First-principles data

r²SCAN with HSE06 band edges run on LaY3O6 [C2], O-site vacancy, site 4c at 0.11 0.4 0.7 (remark: further charges may be stable) finished: transition level above valence band (+2/+1) = 2.98 eV, transition level below conduction band (+2/+1) = 2.21 eV, transition level above valence band (+1/0) = 4.08 eV, transition level below conduction band (+1/0) = 1.12 eV
r²SCAN with HSE06 band edges run on Bi6ZnO7(PO4)2 [C2], O-site vacancy, site 4c at 0.03 0.23 0.16, in the growth that favours it most (remark: further charges may be stable) finished: formation energy with Fermi level in mid gap = 0.13 eV
r²SCAN+rVV10 run on Mo0.897W0.103S2 [R3m], random alloy finished: mean nearest neighbour distances (Mo–S) = 2.40 Å, mean nearest neighbour distances (W–S) = 2.40 Å
r²SCAN run on LaNiPdSi2 [I-4m2], (103) slab, terminated by Pd over Si finished: work function = 3.7 eV
r²SCAN+rVV10 with HSE06 band edges run on 2H-MoS2, Ir at the Mo position finished: transition level above valence band (+1/0) = 0.58 eV, transition level below conduction band (+1/0) = 0.90 eV, transition level above valence band (0/-1) = 0.83 eV, transition level below conduction band (0/-1) = 0.64 eV
HSE06 run on monoclinic ScOF [P21/c], (001) slab, terminated by O over F, from the bulk band edges finished: ionization energy = 8.8 eV
r²SCAN run on Ba6Ag2N [P21/c], (001) surface, ending in Ba over 2 Ag and, on the other side, ending in 2 Ba over N, 2 Ba, Ba, 2 Ag, Ba and 2 Ba finished: mean surface energy = 0.38 J/m², mean tensile surface stress averaged over directions = 0.3 N/m
r²SCAN with HSE06 band edges run on AgScSe2 [P-3m1], Ag vacancy finished: transition level above valence band (0/-1) = 0.01 eV, transition level below conduction band (0/-1) = 1.51 eV
r²SCAN run on MgAlF5 [Immm], (110) surface, ending in half a plane of F over F and MgAlF2, from the bulk band edges finished: electron affinity = 2.2 eV
r²SCAN run on Ag3TaO4 [C2/c], neutral O-site vacancy, site 8f at 0.14 0.27 0.73, O-rich finished: unrelaxed formation energy = 4.24 eV, change of net moment = 0.0 μB
r²SCAN run on Ta2P [Pnnm], (100) slab, terminated by P over Ta finished: outer atoms move out from slab middle (P) = -0.03 Å
r²SCAN+U+rVV10 run on NiHfCl6 [P-31c] finished: layer electron affinity = 4.57 eV, layer net moment = 2 μB per formula unit, layer thickness between outermost nuclei = 2.79 Å, layer strain when freed = 0.2 %, layer spacing in the crystal = 5.85 Å, shortest contact between layers = 3.65 Å